Task: estimate the r2SCANh result for the As$_{\mathrm{Al}}$ defect in double perovskite strontium aluminum niobate (1 in 4).
Answer: calculated max. energy gap near E$_F$ 2.086 eV and calculated highest occupied to lowest unoccupied eigenvalue gap 2.086 eV

Measurements on undoped Na4MgGe2Se6 (C2) find a band gap of 2.53 eV.
Task: estimate the GW (G0W0 from HSE06) result for K substituting for Na (site 4 of 4) in Na4MgGe2Se6 (C2) (1 in 8).
Answer: calculated max. energy gap near E$_F$ 3.629 eV and calculated highest occupied to lowest unoccupied eigenvalue gap 3.629 eV